Calculated properties

crystal & case & theory & remark & apsis of the collision at 1000 eV [Å] & apsis of the collision at 3000 eV [Å] \\
\hline
an isolated pair of neutral B and Ir atoms & lowest electronic state found, head-on collision, by centre-of-mass energy & scalar-relativistic CCSD(T) & not checked against measurements & 0.4204 & 0.2754 \\